At the SCAN+rVV10 level, Bi2O2Se in I4/mmm, no. 139 ((110) in-plane biaxial strain of +3%) shows an E_strain of 15.76 meV/atom and a mean in-plane stress σ_∥ (positive = tensile) of 4.522 GPa.

According to PET-MAD-S 1.6+D3(BJ) (machine-learned potential), Zr2PbGeS6Se2 in Cm, no. 8 ((100) in-plane biaxial strain of +1%) has an E_strain of 1.173 meV/atom and a mean in-plane stress σ_∥ (positive = tensile) of 0.759 GPa.

At the r²SCAN+SOC level, Cu2Ga2STe3 in C2, no. 5 (strained +5.4% in shear between [100] and [010]) shows an E_strain of 9.492 meV/atom and a shearing stress of 2.257 GPa.

At the GGA-PBEsol level, Ba2AlNbO6 in Fm-3m, no. 225 (+1.2% strain applied along the [111] axis) shows an E_strain of 1.699 meV/atom and an axial stress under uniaxial loading (tensile positive) of 3.613 GPa.

According to DFT-LDA, RbMgTlF4 in I4mm, no. 107 ((001) in-plane biaxial strain of -1.2%) has an E_strain of 2.179 meV/atom and a mean in-plane stress σ_∥ (positive = tensile) of -1.630 GPa.

At the optB88-vdW level, zinc-blende MgTe ((001) in-plane biaxial strain of +1.6%) shows an E_strain of 1.965 meV/atom and a mean in-plane stress σ_∥ (positive = tensile) of 0.577 GPa.

At the MACE-MPA-0 (machine-learned potential) level, Nb2Ni in I4/mcm, no. 140 ((100) in-plane biaxial strain of +2.4%) shows an E_strain of 10.39 meV/atom and a mean in-plane stress σ_∥ (positive = tensile) of 4.166 GPa.

At the r2SCAN meta-GGA level, zinc-blende AlP (strained +4.5% in shear between [110] and [001]) shows an E_strain of 8.683 meV/atom and a shearing stress of 3.009 GPa.

According to r2SCAN meta-GGA, CaHgO2 in R-3m (+4.5% uniaxial strain along [11-20]) has an E_strain of 7.622 meV/atom and an axial stress under uniaxial loading (tensile positive) of 3.212 GPa.

At the HSE06 hybrid DFT level, Ru2Co2Ni in P2/m (-2% biaxial strain in the (001) plane) (remark: doubtful) shows an E_strain of 15.47 meV/atom and a mean in-plane stress σ_∥ (positive = tensile) of -8.375 GPa.

At the r²SCAN+rVV10 level, SnS in P3m1 (+1.5% biaxial strain in the (0001) plane, other dimensions held) shows an E_strain of 2.907 meV/atom and a mean in-plane stress σ_∥ (positive = tensile) of 1.152 GPa.

According to PET-MAD-S 1.6+D3(BJ) (machine-learned potential), ScInGa2N4 in P2/m, no. 10 (+3% strain applied along the [001] axis) has an E_strain of 8.756 meV/atom and an axial stress under uniaxial loading (tensile positive) of 8.495 GPa.

At the WC level, SrCa2F6 in P-31m (-0.8% biaxial strain in the (0001) plane) shows an E_strain of 0.465 meV/atom and a mean in-plane stress σ_∥ (positive = tensile) of -0.565 GPa.

At the r²SCAN+D3(BJ)-ATM level, NaBC in P63/mmc, no. 194 ((0001) in-plane biaxial strain of +3%) shows an E_strain of 28.68 meV/atom and a mean in-plane stress σ_∥ (positive = tensile) of 15.33 GPa.

According to GFN1-xTB (tight binding), B4N3As in P3m1, no. 156 ((0001) in-plane biaxial strain of +1.2%) has an E_strain of 4.413 meV/atom and a mean in-plane stress σ_∥ (positive = tensile) of 7.707 GPa.

According to GFN1-xTB (tight binding), SiC in C2/m, no. 12 (-3.6% strain applied along the [100] axis) has an E_strain of 16.74 meV/atom and an axial stress under uniaxial loading (tensile positive) of -12.89 GPa.

According to MACE-MPA-0 (machine-learned potential), Mg2Pb3S5 in R-3m, no. 166 (-1% strain applied along the [1-100] axis) has an E_strain of 0.399 meV/atom and an axial stress under uniaxial loading (tensile positive) of -0.552 GPa.

According to PET-MAD-S 1.6 (machine-learned potential), GaAl2PAs2 in I-4m2 (-2% uniaxial strain along [001]) has an E_strain of 2.040 meV/atom and an axial stress under uniaxial loading (tensile positive) of -1.449 GPa.

At the r2SCAN meta-GGA level, Y2Ge2O7 in C2/m (-1% biaxial strain in the (001) plane) shows an E_strain of 1.617 meV/atom and a mean in-plane stress σ_∥ (positive = tensile) of -1.848 GPa.

At the PET-MAD-S 1.6 (machine-learned potential) level, Ga2PSb in R3m, no. 160 (+2.4% strain applied along the [0001] axis) shows an E_strain of 4.991 meV/atom and an axial stress under uniaxial loading (tensile positive) of 2.714 GPa.

According to r2SCAN meta-GGA, tetragonal scheelite BiVO4 (+1% strain applied along the [001] axis) has an E_strain of 0.488 meV/atom and an axial stress under uniaxial loading (tensile positive) of 1.227 GPa.

According to SOGGA11, InN in F-43m, no. 216 (+1% strain applied along the [110] axis) has an E_strain of 0.525 meV/atom and an axial stress under uniaxial loading (tensile positive) of 1.122 GPa.

At the GGA-PBEsol level, rutile SnO2 in P42/mnm (-4.5% uniaxial strain along [110]) shows an E_strain of 28.30 meV/atom and an axial stress under uniaxial loading (tensile positive) of -16.55 GPa.

At the GGA-PBEsol level, Al3PSb2 in I-4m2, no. 119 ((001) in-plane biaxial strain of -3%) shows an E_strain of 14.49 meV/atom and a mean in-plane stress σ_∥ (positive = tensile) of -3.079 GPa.

At the SevenNet-0 (machine-learned potential) level, Heusler TiCo2Al ((001) in-plane biaxial strain of +3.6%) shows an E_strain of 13.13 meV/atom and a mean in-plane stress σ_∥ (positive = tensile) of 5.224 GPa.

According to GFN1-xTB (tight binding), β-Ga2O3 in C2/m, no. 12 ((001)-plane biaxial strain: +2%, cell clamped out of plane) has an E_strain of 7.781 meV/atom and a mean in-plane stress σ_∥ (positive = tensile) of 5.317 GPa.

According to SevenNet-l3i5 (machine-learned potential), MoPdNi2Ge2 in P4mm, no. 99 (-0.5% strain applied along the [001] axis) has an E_strain of 0.170 meV/atom and an axial stress under uniaxial loading (tensile positive) of -0.785 GPa.

At the HSE06 hybrid DFT level, TiMnCoSn in F-43m (+3% biaxial strain in the (001) plane) shows an E_strain of 29.23 meV/atom and a mean in-plane stress σ_∥ (positive = tensile) of 11.06 GPa.

According to PET-MAD-S 1.6+D3(BJ) (machine-learned potential), anatase TiO2 in I41/amd (+1.5% uniaxial strain along [100]) has an E_strain of 1.754 meV/atom and an axial stress under uniaxial loading (tensile positive) of 3.417 GPa.

According to r2SCAN meta-GGA, CsAcTeSe in R3m, no. 160 (-0.5% strain applied along the [11-20] axis) has an E_strain of 0.130 meV/atom and an axial stress under uniaxial loading (tensile positive) of -0.195 GPa.

At the GGA-PBEsol level, Li2O in Pnma, no. 62 ((001) in-plane biaxial strain of -2.4%) shows an E_strain of 5.328 meV/atom and a mean in-plane stress σ_∥ (positive = tensile) of -4.888 GPa.

According to PET-OMat-S (machine-learned potential), Cd3Hg3Se5Te in P3m1, no. 156 ((10-10) in-plane biaxial strain of -1%) has an E_strain of 1.160 meV/atom and a mean in-plane stress σ_∥ (positive = tensile) of -0.613 GPa.